Simulation summary

Q: What does DFT (PBEsol) give for Pd_C in 3C-SiC (F-43m, No. 216) (q = +2) (remark: from a small supercell, whose images affect the defect strongly)?
A: The distance from Pd to Si (the 4 nearest Si) is 2.23 Å and the stretching force constant between Pd and Si (the 4 nearest Si) is 13.3 eV/Å².